First-principles data

According to HISS, an indium atom occupying a zinc lattice site (InZn) in ZnTi₂Sb₃ (No. 115) (1 in every 4 substituted) has a density of states within about 0.4 eV of the Fermi level of 0.437 states/eV per atom.
At the vdW-DF-cx level, Zr₃Hf₂ScN₆ (No. 12) shows a density of states within about 0.4 eV of the Fermi level of 0.279 states/eV per atom.
At the TM level, a neutral ruthenium-on-tungsten antisite defect (RuW) in Ru₃WGe₄ (No. 146) (32 atoms per supercell) shows a density of states within about 0.4 eV of the Fermi level of 0.606 states/eV per atom.
According to DFT-HSE06, ZnPd₄Ti₄ (No. 139) has a density of states within about 0.4 eV of the Fermi level of 0.601 states/eV per atom.
At the r²SCAN+rVV10 level, Fe2AlGe (Pm-3m) shows a density of states within about 0.4 eV of the Fermi level of 0.859 states/eV per atom.
At the r²SCAN+rVV10 level, TiSn₂Te₅Se (No. 8) shows a density of states within about 0.4 eV of the Fermi level of 0.626 states/eV per atom.
According to MVS, AlNb₄C₃ MAX phase has a density of states within about 0.4 eV of the Fermi level of 0.310 states/eV per atom.
At the N12 level, MgInZn₂ (No. 2) shows a density of states within about 0.4 eV of the Fermi level of 0.331 states/eV per atom.
At the HSEsol level, an indium atom occupying a germanium lattice site (InGe) (next to 1 C) in SnGe₄C (No. 8) (doped with 12.5% indium) shows a density of states within about 0.4 eV of the Fermi level of 0.130 states/eV per atom.
According to DFT-HSE06, Mo₃Cr₆V₃Ge₄ (No. 1) has a density of states within about 0.4 eV of the Fermi level of 0.448 states/eV per atom.
According to MS0, WTaSi (No. 62) has a density of states within about 0.4 eV of the Fermi level of 0.584 states/eV per atom.
At the DFT-HSE06 level, a potassium atom occupying a barium lattice site (KBa) in Bi₃PtBa (No. 1) (1 in every 6 substituted) shows a density of states within about 0.4 eV of the Fermi level of 0.414 states/eV per atom.
According to rev-vdW-DF2, Y₄AsSe₃ (No. 221) has a density of states within about 0.4 eV of the Fermi level of 0.437 states/eV per atom.
According to DFT-HSE06, AlGaCu (No. 129) has a density of states within about 0.4 eV of the Fermi level of 0.235 states/eV per atom.
According to DFT-HSE06, Cu₅Ag₄ (No. 8) has a density of states within about 0.4 eV of the Fermi level of 0.243 states/eV per atom.
According to DFT-PBEsol, a gold atom occupying a magnesium lattice site (AuMg) in Ag₅MgCa (No. 119) (1 in every 4 substituted) has a density of states within about 0.4 eV of the Fermi level of 0.356 states/eV per atom.